DFT results

At the rev-vdW-DF2 level, the reaction Ru(hfac)2(CO)2* → Ru(hfac)2(CO)* + CO* on Ru(0001) (hfac: hexafluoroacetylacetonate) shows a Ru-C bond length in the transition state (breaking bond) of 2.36 Å, a magnitude of the TS imaginary frequency with the slab atoms held fixed of 37 cm-1, a transition-state net Bader charge of the adsorbate of -1.56 e and an E_ZPE(TS) − E_ZPE(IS) of 0.03 eV. According to rev-vdW-DF2, Ru(cyclo[C(CHCH3)CHCHCHCH])* → Ru* + cyclo[C(CHCH3)CHCHCHCH]* on Al-terminated RuAl(100) (remark: DFT didn't follow the whole path; the saddle is mainly another motion than the bond's breaking) has a Ru-C bond length in the transition state (breaking bond) of 2.34 Å, a magnitude of the TS imaginary frequency with the slab atoms held fixed of 63 cm-1, a transition-state net Bader charge of the adsorbate of -3.07 e and an E_ZPE(TS) − E_ZPE(IS) of -0.07 eV.